Computed values

Sr2Sb2O2S3 in C2/m, (010) surface, ending in Sr2Sb2O2S3 over Sr2Sb2O2S3, from the bulk band edges / HSE06 / ionization energy 4.2 eV
hexagonal Ga2S3 in P61, (11-20) surface, ending in Ga5S9 over Ga, from the bulk band edges / r²SCAN / ionization energy 6.6 eV
RuVAs in F-43m, (111) face, terminated by As over Ru, from the bulk band edges / r²SCAN / ionization energy 5.3 eV
Ba<sub>2</sub>H<sub>3</sub>Br in P-3m1, (10-11) face, terminated by half a plane of H over H and Ba, from the bulk band edges / r²SCAN / ionization energy 4.1 eV
C<sub>10</sub>H<sub>4</sub>O<sub>4</sub>Pb in P-1, (101) face, terminated by O over O and C, from the bulk band edges / HSE06 / ionization energy 7.3 eV
ZnBa<sub>2</sub>Se<sub>3</sub> in Pnma, (100) face, terminated by half a plane of Ba over Se, from the bulk band edges / HSE06 / ionization energy 4.9 eV
orthorhombic Ru<sub>2</sub>Ge<sub>3</sub>, (010) face, terminated by Ru over RuGe<sub>2</sub>, from the bulk band edges / HSE06 / ionization energy 4.7 eV
14H-SiC in P3m1, (10-11) surface, ending in SiC (out of Si3C3) over Si, C (out of SiC), Si (out of SiC), C, Si2C2 (out of Si3C3), Si, SiC, C, Si, C, SiC2 (out of Si2C2) and Si3C3, from the bulk band edges / r²SCAN / ionization energy 5.7 eV [lab value: SiC (phase not stated): ionisation energy = 6.5 eV (approximate value)]
PtCa<sub>2</sub>O<sub>4</sub> in Pbam, (010) face, terminated by Ca over O, from the bulk band edges / HSE06 / ionization energy 4.9 eV
ScNbCo2Bi2 in Pmn21, (001) surface, ending in Co over NbBi, from the bulk band edges / r²SCAN / ionization energy 3.9 eV
DyAsTe in Pnma, (001) face, terminated by Dy over Te, from the bulk band edges / r²SCAN (remark: 4f levels left out) / ionization energy 4.4 eV
C14H8AgN5(13-1) surface in C2/c, outermost layer NH, subsurface H, H, NH and 2 H, from the bulk band edges / HSE06 / ionization energy 6.2 eV
ZnCdSe<sub>2</sub> in R3m, (11-20) face, terminated by ZnCdSe2 over ZnCdSe2, from the bulk band edges / HSE06 / ionization energy 6.1 eV
double perovskite MoMgSr<sub>2</sub>O<sub>6</sub> in I4/m, (101) face, terminated by half a plane of Mg over O, from the bulk band edges / HSE06 / ionization energy 5.2 eV
Ba7Ir6O19 in C2/m, (111) surface, ending in Ba over O, from the bulk band edges / r²SCAN / ionization energy 3.0 eV
NbInBaO<sub>5</sub> in C2/c, (110) face, terminated by O over Ba, from the bulk band edges / HSE06 / ionization energy 6.2 eV
AgRb<sub>2</sub>Cl<sub>3</sub> in Pnma, (101) face, terminated by Rb over Cl, Cl and Cl, from the bulk band edges / r2SCAN+rVV10 / ionization energy 4.9 eV
distorted infinite-layer FeCaO<sub>2</sub>, (110) face, terminated by half a plane of Fe over O, from the bulk band edges / HSE06 / ionization energy 5.6 eV
PbC2O4·2H2O in Pnma, (100) surface, ending in 2 O over PbH2, from the bulk band edges / r2SCAN+rVV10 / ionization energy 6.2 eV
Ca5TeSe4 in I4/m, (310) surface, ending in Ca over Ca3TeSe4, from the bulk band edges / HSE06 / ionization energy 5.1 eV
NbSr<sub>2</sub>O<sub>3</sub>N in Cmcm, (001) face, terminated by half a plane of ON over Sr<sub>2</sub>NbO<sub>2</sub>, from the bulk band edges / HSE06 / ionization energy 5.3 eV
Y<sub>13</sub>Gd<sub>3</sub>O<sub>24</sub> in C2, (001) face, terminated by Gd<sub>3</sub>YO<sub>6</sub> over YO<sub>2</sub>, from the bulk band edges / HSE06 / ionization energy 5.6 eV
scheelite-type WBaO<sub>4</sub>, (110) face, terminated by O over O, from the bulk band edges / r²SCAN / ionization energy 7.5 eV
mullite-type Ga<sub>2</sub>Fe<sub>2</sub>Bi<sub>2</sub>O<sub>9</sub>, (001) face, terminated by half a plane of Bi<sub>2</sub>O<sub>2</sub> over 2 O, from the bulk band edges / r2SCAN+U / ionization energy 4.9 eV
Cu3VTeS3 in R3m, (0001) surface, ending in 3 Cu over 3 S, from the bulk band edges / HSE06 / ionization energy 6.2 eV
podlesnoite (BaCa<sub>2</sub>C<sub>2</sub>O<sub>6</sub>F<sub>2</sub>), (110) face, terminated by O over C, from the bulk band edges / HSE06 / ionization energy 7.0 eV
C<sub>14</sub>H<sub>14</sub>CuN<sub>4</sub>O<sub>8</sub> in P-1, (100) face, terminated by H (out of OH) over half a plane of H, half a plane of C, C, half a plane of H, half a plane of H, N, N, half a plane of C, C, C, half a plane of H, H, O (out of OH) and CO, from the bulk band edges / r2SCAN+rVV10 / ionization energy 3.7 eV
RhSr<sub>2</sub>F<sub>7</sub> in P2<sub>1</sub>/c, (001) face, terminated by Sr over F, F and F, from the bulk band edges / r²SCAN / ionization energy 5.3 eV
Ca3SiO in Pnma, (010) surface, ending in half a plane of Ca over CaSi, from the bulk band edges / r²SCAN (remark: The ionisation energy lies outside the usual range, so it may be wrong) / ionization energy 2.0 eV
LaPO4 in P21/c, (001) surface, ending in half a plane of O over La, from the bulk band edges / r²SCAN / ionization energy 7.7 eV
UO<sub>8</sub>I<sub>2</sub> in P2<sub>1</sub>/c, (011) face, terminated by I over O, from the bulk band edges / r²SCAN / ionization energy 7.2 eV
CuAg<sub>3</sub>O<sub>2</sub> in R-3m, (10-11) face, terminated by half a plane of Ag over O, from the bulk band edges / HSE06 / ionization energy 6.2 eV